Simulation summary

According to hybrid DFT (HSE06), B on O's site in monoclinic ZrO2 [P21/c] (on the 4e site with 3 Zr + 1 O neighbours at a mean 2.21 Å) (remark: an unsure finite-size correction; the host's gap may be too narrow) has a (+5/+3) defect level above the top of the valence band of 3.43 eV and a (+5/+3) defect level below the bottom of the conduction band of 1.84 eV.
According to RPBE at r2SCAN's lattice, C on Si's site next to F on C's site in 4H-SiC [P63mc] (4H polytype, charge 0, Cs symmetry, local vibrational mode: the only one, mostly of atoms other than the defect's C and F, in a phonon gap) (remark: its lab check passed, but had no case like this) has a harmonic frequency ω of 681 cm^-1.
According to PBE0-D3(BJ), the gas-phase reaction Bi(hmds)3 → Bi(hmds)2 + hmds (hmds: bis(trimethylsilyl)amido) has an initial-state Bi-N bond length for the ligand that is lost of 2.183 Å, a total Wiberg-Mayer bond index to the leaving ligand of 0.77, a relaxed bond force constant k_relaxed for the bond that dissociates of 180 N/m, a total Bader charge of the departing ligand in the reactant complex of -0.54 e and an electronic bond dissociation energy without fragment relaxation of 308 kJ/mol.
According to ωB97M-V//ωB97X-D3(BJ), the gas-phase dissociation RhCp(CO)2⁻ → Rh(CO)2⁻ + Cp (remark: not checked against measurements) has a dissociation energy (T = 0 K) of 2.37 eV.